Calculated properties

At the DFT-HSE06 level, oxygen vacancy near the a-HfO2/a-InGaZnO4 interface (site in the amorphous InGaZnO4 film, 4.0 Å off interface 1, CN = 3 (Ga)) (remark: one site in one model; one charge is only metastable; the glass itself may hold the carrier; includes a wider rearrangement of the stack; not converged with the cell's size; a lower structure may be missing; this method missed its lab check; includes rebonding) shows a vertical transition level relative to the a-InGaZnO4 valence band maximum, q = +1 → +2 of 1.25 eV, a reorganization energy in the final charge state, q = +1 → +2 of 2.30 eV and a configuration-coordinate difference ΔQ between the +2 and +1 charge states of 25.3 amu^½ Å. According to DFT-HSE06, oxygen vacancy near the a-SiO2/a-InGaZnO4 interface (distance to interface 1 = 0.3 Å, in a-SiO2, nearest neighbors 1 × In, 1 × Si, 1 × Zn) (remark: one site in one model; one charge is only metastable; a nearby site is lower; a lower state of another sort isn't counted; not converged with the cell's size; this method missed its lab check; includes rebonding) has a vertical transition level relative to the a-InGaZnO4 valence band maximum, q = +1 → +2 of 0.50 eV, a reorganization energy in the final charge state, q = +1 → +2 of 2.49 eV and a configuration-coordinate difference ΔQ between the +2 and +1 charge states of 8.6 amu^½ Å. According to DFT-HSE06, an O vacancy near the interface of amorphous Al2O3 on amorphous InGaZnO4 (2.0 Å into the amorphous Al2O3 from interface 1, at a site bonded to 2 Al + 1 In) (remark: one site in one model; one charge is only metastable; a lower structure may be missing; this method missed its lab check; includes rebonding) has a vertical transition level relative to the a-InGaZnO4 valence band maximum, q = +1 → +2 of 1.47 eV, a reorganization energy in the final charge state, q = +1 → +2 of 1.99 eV and a configuration-coordinate difference ΔQ between the +2 and +1 charge states of 13.0 amu^½ Å.